Calculated properties

crystal  symmetry  system  functional  remark  result
NaMgH3  Pnma  electrons  r2SCAN + spin-orbit coupling  -  Seebeck coefficient at 300 K (doping 1e+18 per cm³) -434 μV/K; Seebeck coefficient at 300 K (doping 1e+19 per cm³) -250 μV/K; Seebeck coefficient at 300 K (doping 1e+20 per cm³) -114 μV/K; Seebeck coefficient at 300 K (doping 1e+21 per cm³) -60 μV/K
HfZnPN  R-3m  holes  HSE06 + spin-orbit coupling  -  Seebeck coefficient at 300 K (doping 1e+18 per cm³) 410 μV/K; Seebeck coefficient at 300 K (doping 1e+19 per cm³) 228 μV/K; Seebeck coefficient at 300 K (doping 1e+20 per cm³) 104 μV/K; Seebeck coefficient at 300 K (doping 1e+21 per cm³) 18 μV/K
KTlCl4  I41/a  holes  r2SCAN + spin-orbit coupling  The holes are so heavy that they may hop rather than move in bands, which the calculation assumes  Seebeck coefficient at 300 K (doping 1e+18 per cm³) 756 μV/K; Seebeck coefficient at 300 K (doping 1e+19 per cm³) 557 μV/K; Seebeck coefficient at 300 K (doping 1e+20 per cm³) 360 μV/K; Seebeck coefficient at 300 K (doping 1e+21 per cm³) 167 μV/K
InGaSnO5  P2/m  electrons as charge carriers  HSE06 + spin-orbit coupling  -  Seebeck coefficient at 300 K (doping 1e+18 per cm³) -323 μV/K; Seebeck coefficient at 300 K (doping 1e+19 per cm³) -143 μV/K; Seebeck coefficient at 300 K (doping 1e+20 per cm³) -38 μV/K
AgAlGe2O6  C2/c  electrons as charge carriers  HSE06 + spin-orbit coupling  -  Seebeck coefficient at 300 K (doping 1e+18 per cm³) -380 μV/K; Seebeck coefficient at 300 K (doping 1e+19 per cm³) -191 μV/K; Seebeck coefficient at 300 K (doping 1e+20 per cm³) -57 μV/K
La5AgS8  I-4  hole carriers  r2SCAN + spin-orbit coupling  -  Seebeck coefficient at 300 K (doping 1e+18 per cm³) 621 μV/K; Seebeck coefficient at 300 K (doping 1e+19 per cm³) 423 μV/K; Seebeck coefficient at 300 K (doping 1e+20 per cm³) 227 μV/K; Seebeck coefficient at 300 K (doping 1e+21 per cm³) 55 μV/K
K2Pb(SO4)2  R-3m  electrons  r2SCAN + spin-orbit coupling  -  Seebeck coefficient at 300 K (doping 1e+18 per cm³) -714 μV/K; Seebeck coefficient at 300 K (doping 1e+19 per cm³) -516 μV/K; Seebeck coefficient at 300 K (doping 1e+20 per cm³) -321 μV/K; Seebeck coefficient at 300 K (doping 1e+21 per cm³) -145 μV/K
SrLu2O4 (strontium lutetium oxide)  Pnma  hole carriers  r2SCAN + spin-orbit coupling  -  Seebeck coefficient at 300 K (doping 1e+18 per cm³) 651 μV/K; Seebeck coefficient at 300 K (doping 1e+19 per cm³) 454 μV/K; Seebeck coefficient at 300 K (doping 1e+20 per cm³) 265 μV/K; Seebeck coefficient at 300 K (doping 1e+21 per cm³) 102 μV/K